| Compound | Space group | Case | Functional | Surface energy σ [J/m^2] |
|---|---|---|---|---|
| Ba2Nb5O9 | P4/mmm, no. 123 | (100) face | PBEsol | 1.33 |